Simulation summary

* hydrogen abstraction from N2H4* by acac*, yielding NH2NH* and Hacac*, on Ir(111), Hacac: acetylacetone (enol), acac: acetylacetonate: r²SCAN+rVV10//rev-vdW-DF2 (remark: the same calculation in rev-vdW-DF2 missed its lab check) ETS − EIS, with the reactants adsorbed separately as the initial state 0.18 eV
* AlH3F(a) + RuF4(a) → RuHF4(a) + AlH2F(a) on a Ru(0001) surface: rev-vdW-DF2 (remark: this method missed its lab check; only an estimate, as no saddle converged) ETS − EIS, with the reactants adsorbed separately as the initial state 1.65 eV